Computed values

Task: estimate the rev-vdW-DF2 result for HCOO* on Mo(110) at an EtCp precoverage of 2.3 nm⁻² (1.75 nm² cell).
Answer: d(O_ads–Mo_surf), shortest 2.15 angstrom, d(C_ads–Mo_surf), shortest 2.25 angstrom, length of the O–C bond in the adsorbed state 1.37 angstrom and length of the C–H bond in the adsorbed state 1.10 angstrom